Calculated properties

Q: What does HSE06 give for a 2D sheet of rhombohedral Ag2CrBr6 (R-3, rhombohedral) (1L) (remark: doubtful: this k-mesh is coarse for a metal)?
A: The electron work function is 6.88 eV.

Q: What does r²SCAN give for the (11-20) facet of trigonal HfTi3Bi2P2 (P3m1, trigonal) (thickness t = 5.5 Å)?
A: The electron work function is 4.32 eV.